First-principles data

- Ru(acac)3 adsorbed on Al/Ru-terminated RuAl(110), acac: acetylacetonate: RPBE//rev-vdW-DF2 (remark: the same calculation in rev-vdW-DF2 missed its lab check) chemisorption or physisorption energy (negative if bound) 0.01 eV, energy of formation from Ru(s), CH4(g), H2O(g) and H2(g) 19.98 eV
- gaseous Ta(SiH3)Cl4, name: tetrachloro(silyl)tantalum: binary-encounter-Bethe (BEB) theory on G0W0 levels//ωB97X-D3(BJ) (remark: not checked against measurements) peak total electron-impact ionisation cross-section 22.8 Å², electron energy at the peak of the ionisation cross section 66 eV
- p(2×1)-O/W(110) (0.5 ML, threefold hollow), Cl atom (bonded to 3 W of the surface) of the adsorbed product of the step HfCl4 → HfCl3* + Cl*, at a coverage of 0.88/nm²: RPBE ΔSCF on r2SCAN+rVV10 geometries (remark: not checked against measurements; the product may have lower forms) BE(Cl 2p3/2) + Φ(adsorbate-free surface) − BE(Cl 2p3/2, Cl bonded to Hf in HfCl4 gas) -1.91 eV
- amorphous gallium-zinc oxide (1:1 Ga:Zn), O atom (of a hydroxyl; neighbours Zn at 1.92 Å (which has 4 O), Zn at 2.11 Å (4 O), Zn at 2.21 Å (4 O); H at 0.976 Å; 0.98 Å from the defect) at interstitial H (charge +1; as a hydroxyl; nearest metals Zn at 2.4 Å, Zn at 2.4 Å, Zn at 2.4 Å, Zn at 2.7 Å and Ga at 2.7 Å): r2SCAN with half a core hole (remark: such values missed their lab check; a learned potential made the glass) ΔE_onset (O K-edge XAS, relative to the same atom without the defect) 2.08 eV, shift of the intensity-weighted mean energy of the O K-edge absorption vs. the same atom with the defect absent 1.45 eV
- a free-standing (110) film of 10 cation layers cut from rock salt (Fm-3m) AlN, 2×2 cell, with 2 H2O taken up on each face per 46 Å² cell: one-shot HSE06 on r2SCAN+rVV10 orbitals and geometries (remark: not checked against measurements) excess energy over bulk wurtzite (space group P63mc) and isolated H2O at 0 K 375.6 meV per cation, ΔE_parent−wz with bulk wurtzite (P63mc) as reference 314.4 meV per cation
- zinc-blende AlAs (space group F-43m), In migration by the interstitial mechanism, path: the lowest for long-range travel, charge +3: HSE06 (remark: a rival form or path lies close; not checked against measurements) migration volume (positive if pressure raises the barrier) -1.9 Å3, rate of change of the diffusion barrier with equibiaxial tensile strain in the (001) plane, lowest value over orientations 8 meV/%, biaxial strain sensitivity of the activation energy for migration, (001) plane, tension positive, signed maximum over orientations 12 meV/%, smallest signed change in migration barrier per unit tensile strain over all orientations, uniaxial stress along [110] -31 meV/%, max. dE_m/dε over orientations (uniaxial stress ∥ [110], tensile ε > 0) 43 meV/%
- alpha-aluminium oxide, defect pair of Cu in an interstitial position and Zn at the Al position (Cu(i)–Zn(Al)), most stable geometry for each charge state: r2SCAN (remark: not checked against measurements) E(+1/0) - E_VBM 2.52 eV, linear pressure coefficient of ε(+1/0) − E_VBM 6 meV/GPa, linear pressure coefficient of E_CBM − ε(+1/0) 43 meV/GPa
- tetragonal ruthenium oxide (space group P42/mnm, #136), interstitial Ar diffusion, highest saddle point for 3D diffusion, Ar coordinated by 4 Ru and 6 O, host O displaced from lattice sites: r2SCAN (remark: run without spin, though r2SCAN would give the crystal moments) d_min(Ar-Ru) 2.20 Å, d_min(Ar-O) 2.25 Å, distance from Ar to the nearest ideal O lattice site (vacant) 1.55 Å, Ar jump distance 1.41 Å
- interface model of monoclinic HfO2(001) on a-SiO2, Si atom (bonded to 4 O at 1.56 to 1.79 Å; 3.5 Å from the defect's centre; 2.9 Å into the amorphous SiO2 from the interface) at an O vacancy (charge +2; 3.4 Å into the amorphous SiO2 from the interface) in a stack: r2SCAN ΔSCF on HSE06 geometries (remark: atoms' shifts narrowly missed their lab check; one small model of the interface; atoms move off their sites; the frozen core made Si's shifts 12% too large in test molecules) Si 2p binding energy shift relative to the average inside the defect-free amorphous SiO2 1.33 eV
- (111)-stacked superlattice of perovskite-structured BaTiO3 and CaTiO3, 3/1 stacking of cation planes, stress-free, space group P1, pseudocubic axes a ≤ b ≤ c, single domain, 0 K, fixed strain: LDA (remark: the same calculation in r2SCAN+rVV10 missed its lab check; the cell is polar, so this may be a frozen ferroelectric's response) finite-field dielectric constant along the stacking direction between ±1 MV/cm 153, induced polarisation at 1 MV/cm normal to the layers, in the stiffer sense 9.38 μC cm⁻², energy density stored by a 1 MV/cm field perpendicular to the layers, in the stiffer (less polarizable) sense 4.12 J/cm³, polarization induced by 1 MV/cm normal to the layers, in the softer sense 17.62 μC cm⁻², energy density stored at 1 MV/cm normal to the layers, in the softer sense 9.42 J/cm³
- SiO2-covered Si(001) (model #3), Si atom (bonded to 3 O at 1.63 to 1.65 Å and 1 Si at 2.53 Å; 1.3 Å from the defect's centre; 4.6 Å into the amorphous SiO2 from the interface) at an O vacancy (charge 0; 5.6 Å into the amorphous SiO2 from the interface) in a stack: HSE06 ΔSCF (remark: atoms' shifts narrowly missed their lab check; one small model of the interface; the frozen core made Si's shifts 12% too large in test molecules) Si 2p core-level shift (CLS) referenced to the same atom in the defect-free cell -0.59 eV
- Pca2₁ Hf0.5Zr0.5O2 with 3.12% Zn on cation sites, compensated by vacancies on 1.56% of O sites, Zr16Hf15ZnO63 SQS supercell, one configuration, matched to the polar phase's (001) plane at -2% biaxial strain, own lowest-energy orientation: HSE06 on r2SCAN+rVV10 geometries (remark: not checked against measurements) energy relative to the polar orthorhombic Pca2_1 film -28.3 meV per formula unit
- interstitial H near the interface of amorphous Al2O3 on amorphous SiO2, 0.7 Å into the amorphous SiO2 from interface 1, bonded to 1 O at charge +1, bonded to 2 Al at charge -1: HSE06 (remark: one site in one model; its depth differs with its charge; this method missed its lab check) defect effective U parameter centered on charge state 0 -3.28 eV
- GeH4 on the chlorinated rutile TiO2(110) surface carrying 2.6 terminal and 2.6 bridging Cl atoms per nm², non-dissociative adsorption, θ = 0.87 nm⁻²: r2SCAN+rVV10 (remark: at best metastable, as a reacted form is lower in r2SCAN+rVV10) shortest bond length between an H atom of the adsorbate and an Ti atom of the surface 2.20 Å, largest adsorption-induced change in Ge-H bond length 0.027 Å
- gas-phase reaction Co(tmeda)Cl2 + CH3 → Co(CH3N(CH2)CH2CH2N(CH3)CH3)Cl2 + CH4, tmeda: tetramethylethylenediamine: ωB97X-D3(BJ) (remark: spin-contaminated) activation entropy ΔS‡ at 298 K and 1 bar (triplet pathway, relative to isolated reactants) -146.2 J/(mol K), zero-point component of ΔH‡ for the S = 1 pathway vs. separated reactants -3.0 kJ/mol
- oxygen vacancy (V_O) close to the interface between amorphous La2O3 and amorphous HfO2, layer: amorphous HfO2, distance from interface 2: 0.4 Å, bonded atoms: 3 Hf + 1 La, Fermi level: VBM of a-La2O3, reference: O2 molecules: HISS (remark: one site in one model; not converged with the cell's size; not checked against measurements) formation energy, charge state +1 2.71 eV, formation energy, charge state -2 16.49 eV
- amorphous indium-gallium oxide (2:1 In:Ga), Ga atom (bonded to 4 O; 3.27 Å from the defect) at an O vacancy holding one H (charge -1; as H on metal; the missing O was bonded to 3 In and 1 Ga; nearest metals In at 1.9 Å, Ga at 2.1 Å, In at 2.1 Å, In at 2.6 Å and In at 3.3 Å): r2SCAN (remark: such values missed their lab check; a learned potential made the glass; the structure isn't a minimum in HSE06; it may ionize in a larger cell; metals trap two of the electrons, and in HSE06 such forms are almost never as stable as charge +1) ⁷¹Ga quadrupole coupling constant (C_Q) 15.5 MHz, asymmetry parameter η of the electric field gradient tensor 0.44
- zircon-type ZrSiO4, defect pair of a vacancy on the O sublattice and a vacancy on the O sublattice (VO–VO), charge -3, spin 1/2, about C1 symmetry, nucleus: Si with 3 O at 1.70 to 1.73 Å, 2.75 Å from the atom with the most spin: PBEsol on HSE06 geometries (remark: the isotropic part lacks core polarization) A_iso(²⁹Si) 12.3 MHz, axial component b of the ²⁹Si hyperfine tensor (A∥ = a + 2b) -6.36 MHz
- β-trisilicon tetranitride, defect pair of Si on the N site and Al at the Si position (SiN–AlSi), 3-fold Si-coordinated N site, mean distance 1.73 Å, total magnetic moment 1 μB for q = +3 and 0 μB for q = +2, metastable configuration for q = +2: DD-r2SCAN (remark: one charge is never the lowest (negative U); such values missed their lab check) lattice relaxation energy in charge state +3, starting from the relaxed structure of charge state +2 1.20 eV, SHR in charge state +3, from the geometry of charge state +2 20, effective mode energy in charge state +3, one-dimensional +3/+2 configuration coordinate 53 meV, lattice relaxation energy in charge state +2, starting from the relaxed structure of charge state +3 1.32 eV, SHR in charge state +2, from the geometry of charge state +3 25, effective mode energy in charge state +2, one-dimensional +3/+2 configuration coordinate 47 meV
- cyclo[C(CH3)(SiI)CHCHCHCH]* on Si-terminated HfSi(210) (b < c < a setting): rev-vdW-DF2 (remark: this method missed its lab check; some starts fell apart, so it may be short-lived) E_f (vs. CH4(g), SiH4(g), HI(g), H2(g)) 3.71 eV
- LaCl3 (bulk) (space group P63/m), etch reaction LaCl3(s) + 2 Hdmae(g) → LaCl(dmae)2(g) + 2 HCl(g) (dmae = 2-dimethylaminoethoxide): rev-vdW-DF2//r2SCAN+rVV10 (remark: only r2SCAN+rVV10 has a lab check's verdict) net reaction energy per atom removed 2.99 eV
- near-interface Ga dangling bond with three N back-bonds at SiO2 on both polar faces of Al0.25Ga0.75N, 0.6 Å into the Al0.25Ga0.75N from interface 1, the metal face, (0001), of Al0.25Ga0.75N against SiO2, total charge 0, reaction: Ga• + H2O → Ga-OH + H: HSE06 + transition-state theory with a kT/h prefactor (remark: one path at one site in one model; the released atom ends up bonded, not free; not checked against measurements) log10(kf/s⁻¹) with zero-point energy correction at 125 °C -8.2, log10(kf/s⁻¹) with zero-point energy correction at 400 °C 0.6
- vertical heterostructure of one PtSe2 monolayer on one polar α-In2Se3-type In2Te3 monolayer, switching-induced change, dipole away from PtSe2 to toward PtSe2, 2×2/√3×√3R30° cell, polar layer strained: optB86b-vdW (remark: not checked against measurements; sensitive to the choice of valence shells) ΔE 1.21 meV/Å^2
- argutite (germanium oxide), defect pair of a vacancy on the O sublattice and Sb at the Ge position (VO–SbGe), most stable geometry for each charge state: DD-r2SCAN (remark: the pair may not be bound; not checked against measurements) lowest eigenvalue of the elastic dipole tensor in charge state +3, with the Fermi level at the VBM (positive for lattice expansion) 7.2 eV, P2 (principal elastic dipole components ordered P1 ≤ P2 ≤ P3, positive = expansive), q = +3, EF = E_VBM 24.2 eV, most positive principal value of the elastic dipole tensor for charge state +3, Fermi level pinned at the VBM (positive for an expansive defect) 25.4 eV
- zinc-blende indium monophosphide (space group F-43m, #216), defect pair of S at the P position and C at the P position (SP–CP), most stable geometry for each charge state: r2SCAN relaxation volume in charge state 0 -20.6 Å3, (dE_f/dε_∥)_min over orientations, (001) biaxial strain, tension positive, q = 0 76 meV/%, biaxial strain coefficient of the defect formation energy ((001) plane, tensile positive), highest value over all orientations, charge state 0 82 meV/%, lowest slope of formation energy vs. tensile strain among defect orientations, uniaxial stress along [110], charge 0 34 meV/%, rate of change of the formation energy with uniaxial-stress tensile strain along [110], q = 0, highest value over orientations 42 meV/%
- tetragonal ordered AlSb0.5As0.5 (space group P-4m2, #115), Ta in an interstitial position (Ta(i)), alloy with an ordered atomic arrangement: r2SCAN+rVV10 minimum Ta–Al interatomic distance in charge state +2 2.77 Å, minimum Ta–Al interatomic distance in charge state +1 2.70 Å, minimum Ta–Al interatomic distance in charge state 0 2.68 Å
- hydroxylated monoclinic ZrO2(-111), with 4.5 bridging OH per nm², intact adsorbed Hf(NMe2)4, coverage 0.75 per nm²: r2SCAN on r2SCAN+rVV10 geometries (remark: a bond of the surface opens) vacuum-level shift upon adsorption (vs. the adsorbate-free surface) -0.28 eV
- non-crystalline Zn2SiO4, reaction Zn-O + HF → Zn-F + H-O of one molecule with one Zn-O bond, typical site, 2.09 Å Zn–O bond between the attacked Zn (bonded to 4 O) and the leaving O (bonded to 1 Si and 3 Zn, at 89°, 104° and 121° to the bond), product side: r2SCAN+rVV10 (remark: a learned potential made the glass; other bonds change too; the molecule falls apart with no barrier) q_Bader(attacked Zn) 1.36 e, QTAIM charge of the leaving O atom -1.48 e, Bader charge on the F atom of the molecule -0.79 e, Bader charge of the transferred hydrogen 0.66 e
- α-cristobalite SiO2(101) with 4.9 single silanols per nm², band of the Si-O stretch of OH bonded to Si (mixed with the motion of the slab's own bonds; bend of OH bonded to Si; the higher in wavenumber of 2 such; 2 modes per cell) at the reacting site after the step O-HfBr3* + H2O → O-HfBr2(OH)* + HBr (earlier: HfBr4 binds at O-H and loses Br as HBr), 1.6 nm² cell: PBEsol (remark: the product may have lower forms) average bond length for the stretching mode 1.641 Å
- gaseous Al(NEt2)2, name: bis(diethylamido)aluminium: binary-encounter-Bethe (BEB) theory on Hartree-Fock orbitals with an ωB97M-V threshold (remark: this method missed its lab check) peak total electron-impact ionisation cross-section 28.8 Å²
- cubic nickel monoaluminide (space group Pm-3m, #221), Ge randomly substituted for Al, c = 25.0/100 per lattice site, or 50% relative to Al sites only: PBEsol typical Al–Al NN distance 2.83 Å, typical nearest-neighbor distance from Al to Ge 2.82 Å, typical nearest-neighbor distance from Al to Ni 2.47 Å, typical Ge–Ge NN distance 2.94 Å, typical nearest-neighbor distance from Ge to Ni 2.43 Å, typical Ni–Ni NN distance 2.78 Å
- the reaction Al(N(CH3)2)2(CH3)* → Al(N(CH3)2)2* + CH3* on Al-terminated D023-ZrAl3(110): optB88-vdW//rev-vdW-DF2 (remark: the same calculation in rev-vdW-DF2 missed its lab check; no saddle was found on the path) energy of the highest point on the proposed path relative to the adsorbed reactant 0.58 eV, maximum energy along the proposed reaction path, relative to the gas-phase reactant -2.25 eV